DFT results

formula, space group, system, theory, total-energy difference E − E_R3m [meV per atom]
6H-SiC, P63mc, started as P63mc, PET-OMat-S (machine-learned potential), -0.71